First-principles data

r2SCAN+U+rVV10 predicts that Na2MoBr6 (R-3) has an average on-site force constant of Na of 32 N/m, an average on-site force constant of Mo of 217 N/m and an average on-site force constant of Br of 67 N/m.

r2SCAN+U predicts that CoIrAsO6 (P-31c) has an average on-site force constant of Co of 122 N/m, an average on-site force constant of Ir of 698 N/m, an average on-site force constant of As of 413 N/m and an average on-site force constant of O of 243 N/m.

r²SCAN gives Cd2OTe (I-42d) an average on-site force constant of Cd of 97 N/m, an average on-site force constant of O of 133 N/m and an average on-site force constant of Te of 100 N/m.

r²SCAN gives BaNdGaO4 (P2_12_12_1) an average on-site force constant of Ba of 109 N/m, an average on-site force constant of Nd of 204 N/m, an average on-site force constant of Ga of 372 N/m and an average on-site force constant of O of 168 N/m.

r²SCAN gives silver vanadium trioxide (P2_1/m) an average on-site force constant of Ag of 62 N/m, an average on-site force constant of V of 639 N/m and an average on-site force constant of O of 230 N/m.

r2SCAN+U predicts that Ca2CoReO6 (P21/c) has an average on-site force constant of Ca of 116 N/m, an average on-site force constant of Co of 153 N/m, an average on-site force constant of Re of 653 N/m and an average on-site force constant of O of 189 N/m.

r2SCAN+rVV10 predicts that Eu4OBr6 (P6_3mc) has an average on-site force constant of Eu of 82 N/m, an average on-site force constant of O of 116 N/m and an average on-site force constant of Br of 52 N/m.

r²SCAN predicts that YBiO3 (Pnma) has an average on-site force constant of Y of 204 N/m, an average on-site force constant of Bi of 223 N/m and an average on-site force constant of O of 132 N/m.

r2SCAN+rVV10 predicts that MgCdSe2 (Pc) has an average on-site force constant of Mg of 90 N/m, an average on-site force constant of Cd of 87 N/m and an average on-site force constant of Se of 110 N/m.

r2SCAN+rVV10 gives Sc3SbTe2 (Immm) an average on-site force constant of Sc of 77 N/m, an average on-site force constant of Sb of 141 N/m and an average on-site force constant of Te of 107 N/m.

r²SCAN gives RbCuC2 (P4_2/mmc) an average on-site force constant of Rb of 25 N/m, an average on-site force constant of Cu of 198 N/m and an average on-site force constant of C of 554 N/m.

r²SCAN gives Ba6CeO8 (Fm-3m) an average on-site force constant of Ba of 88 N/m, an average on-site force constant of Ce of 303 N/m and an average on-site force constant of O of 76 N/m.

r²SCAN predicts that Ba4O3F2 (C2/m) has an average on-site force constant of Ba of 98 N/m, an average on-site force constant of O of 66 N/m and an average on-site force constant of F of 50 N/m.

r2SCAN+U gives Sr5Mn3O12F (P63/m) an average on-site force constant of Sr of 109 N/m, an average on-site force constant of Mn of 697 N/m, an average on-site force constant of O of 221 N/m and an average on-site force constant of F of 64 N/m.

r2SCAN+rVV10 gives AlGeTe3 (P-31m) an average on-site force constant of Al of 78 N/m, an average on-site force constant of Ge of 192 N/m and an average on-site force constant of Te of 98 N/m.

r²SCAN gives Rb2GeSi3O9 (P6_3/m) an average on-site force constant of Rb of 47 N/m, an average on-site force constant of Ge of 439 N/m, an average on-site force constant of Si of 749 N/m and an average on-site force constant of O of 342 N/m.

r²SCAN gives Cs2AuH5 (I4mm) an average on-site force constant of Cs of 23 N/m, an average on-site force constant of Au of 359 N/m and an average on-site force constant of H of 79 N/m.

r²SCAN gives MnPd7 (Fm-3m) an average on-site force constant of Mn of 89 N/m and an average on-site force constant of Pd of 140 N/m.

r²SCAN gives Ca2LaRuO6 (P-1) an average on-site force constant of Ca of 139 N/m, an average on-site force constant of La of 178 N/m, an average on-site force constant of Ru of 554 N/m and an average on-site force constant of O of 170 N/m.

r2SCAN+rVV10 gives Cd(OH)2 (P-3m1) an average on-site force constant of Cd of 148 N/m, an average on-site force constant of O of 357 N/m and an average on-site force constant of H of 279 N/m.

r2SCAN+U gives MgMnSnO4 (Imma) an average on-site force constant of Mg of 162 N/m, an average on-site force constant of Mn of 160 N/m, an average on-site force constant of Sn of 424 N/m and an average on-site force constant of O of 193 N/m.

r2SCAN+U gives BaDy2MnO5 (Pnma) an average on-site force constant of Ba of 86 N/m, an average on-site force constant of Dy of 240 N/m, an average on-site force constant of Mn of 205 N/m and an average on-site force constant of O of 143 N/m.

r²SCAN predicts that Cu3TaSe3S (R3m) has an average on-site force constant of Cu of 75 N/m, an average on-site force constant of Ta of 387 N/m, an average on-site force constant of Se of 150 N/m and an average on-site force constant of S of 167 N/m.

r2SCAN+rVV10 predicts that Bi3ScS6 (P2_1/m) has an average on-site force constant of Bi of 113 N/m, an average on-site force constant of Sc of 77 N/m and an average on-site force constant of S of 94 N/m.